DFT results

SevenNet-0 (machine-learned potential) run on Co4PtNi intermetallic [Pmm2] finished: lowest optical phonon at the zone centre (negative if imaginary) = 67.62 cm⁻¹
LDA run on RuCo4Al5 intermetallic [P4/mmm] (remark: doubtful: it includes the strain energy of another functional's geometry) finished: formation energy = -0.65 eV/atom
PBEsol run on SrAgIn intermetallic [P-62m] (remark: without LO-TO splitting) finished: highest zone-center phonon frequency = 139 cm-1
optB88-vdW run on strontium titanium platinum oxide Sr2TiPtO6 [P4/mbm] (remark: doubtful: it includes the strain energy of another functional's geometry) finished: energy relative to the I4/m order = 5.913 meV/atom
PBEsol run on BaCaNH [P63mc] finished: hole mass (harmonic mean over directions) = 1.787 m_e
PET-MAD-S 1.6 (machine-learned potential) run on W2Ru5Ni intermetallic [Amm2], biaxial ε_∥ = -1%, (001) plane finished: volume = 13.5 Å³/atom
r2SCAN run on scandium chromium aluminum oxide ScCr2AlO6 [R3], -0.8% axial strain in the [0001] direction finished: largest spin moment on one atom = 2.589 μB, orbital moment of the most magnetic element = -0.022 μB, energy relative to the unstrained cell = 0.518 meV/atom, uniaxial stress, positive in tension = -2.098 GPa
MACE-MPA-0 (machine-learned potential) run on CsCrS2O8 [P-3] finished: volume = 15.7 Å³/atom
WC run on Au2SiSe3 [Cmc2_1] finished: hole mass (harmonic mean over directions) = 0.774 m_e
PET-OMat-S (machine-learned potential) run on AgCuPS4 [I-4] finished: formation energy = -0.20 eV/atom
r2SCAN run on LaLi3Al2 intermetallic [P6/mmm], +1% axial strain in the [11-20] direction finished: lattice constant a = 5.419 Å, lattice constant c = 4.812 Å, density = 2.834 g/cm³, mean distance to the nearest neighbour = 2.814 Å, shortest distance from Al to its first shell of neighbours = 2.802 Å, longest distance from Al to its first shell of neighbours = 3.316 Å
r2SCAN+rVV10 run on TeO3 [Ama2] (remark: doubtful) finished: hole mass (harmonic mean over directions) = 2.407 m_e